Calculated properties

## Ge₃Si₆C in Cm, no. 8
HISS+SOC results
calculated band gap: 0.87 eV

## NdNi₄Cd in F-43m, no. 216
PBEsol+DMFT results
remark: 4f levels left out
calculated band gap: 0.00 eV